{"compound": "Hf₄SnGeSi₂O₁₆", "space_group": "#115", "system": "Sn_Hf⁰ (site 3 of 3), 24-atom supercell, referenced to the pure elements", "method": "PBE", "remark": "doubtful", "formation energy E_f [eV]": 6.62}
{"compound": "ZnCd₃Se₄", "space_group": "#215", "system": "Hᵢ⁰, 32-atom supercell, referenced to the pure elements", "method": "PBE", "formation energy E_f [eV]": 1.65}
{"compound": "hafnium(IV) telluride", "space_group": "#164", "system": "Fᵢ⁰, Hf-rich environment, 27 atoms per supercell", "method": "PBE+D3(BJ)", "formation energy E_f [eV]": -1.96}
{"compound": "Sc₂TaNbO₈", "space_group": "#3", "system": "V_Sc⁰ (site 2 of 2), 24-atom supercell, referenced to the pure elements", "method": "optB88-vdW", "remark": "doubtful: it includes the strain energy of another functional's geometry", "formation energy E_f [eV]": 14.64}